{"formula": "gaseous Mo(C4H6)(CO)4", "case": "name: (butadiene)tetracarbonylmolybdenum", "xc": "ωB97M-V without VV10//ωB97X-D3(BJ)", "dipole moment μ [D]": 3.01}
{"formula": "mono-H-terminated Si(111), one H per top-layer Si", "case": "etch step (*Si)SiH3 + HF(g) → *SiH + SiH3F(g) (HF breaking the last Si-Si back bond), 1.15 nm² surface cell", "xc": "rev-vdW-DF2//r2SCAN+rVV10", "remark": "r2SCAN+rVV10 missed its lab check on barriers", "activation energy from the adsorbed state [eV]": 1.41, "ΔE_TS (relative to the separated reactants) [eV]": 1.27, "reverse reaction barrier with the products still adsorbed [eV]": 2.25}
{"formula": "gas-phase reaction RuF3 → RuF2 + F", "xc": "a collision-limit estimate on ωB97M-V//PBE0-D3(BJ) with Lindemann falloff", "remark": "not checked against measurements; spin-orbit coupling is treated only roughly", "log10 of an upper bound on the rate constant in s⁻¹ at 300 °C, in 100 Pa of N2": -15.5}
{"formula": "LaRu3Si2", "sg": "P6/mmm", "case": "r2SCAN structure", "xc": "r2SCAN with spin–orbit coupling + Boltzmann transport with a constant mean free path", "remark": "the same calculation in r2SCAN missed its lab check; the mean Hall coefficient's sign depends on the scattering that is assumed; so anisotropic that a polycrystal's value can lie far from the mean", "ordinary low-field Hall coefficient R_H for B ∥ a at 295 K (negative for electrons) [×10⁻¹⁰ m³/C]": 2.10, "ordinary Hall coefficient R_0 in the low-field limit (T = 295 K, H ∥ c, negative for electrons) [×10⁻¹⁰ m³/C]": -17.5, "ordinary Hall effect (OHE) coefficient averaged over orientations at 295 K (weak field, negative for electrons) [×10⁻¹⁰ m³/C]": -4.43}